According to B3LYP-D4/C-PCM with 12 explicit outer waters, aqueous [Hf(SO4)(OH)2(H2O)3] (octahedral, singlet, ligand bound by 1 sulfuryl O; ligand, in any protonation state: sulfate) has a mean bond length from Hf to the ligand's sulfuryl O of 2.141 Å, a mean bond length from Hf to hydroxide of 2.006 Å, a mean bond length from Hf to water of 2.198 Å, a number of hydrogen bonds donated to the outer waters of 5 and a number of hydrogen bonds accepted from the outer waters of 6.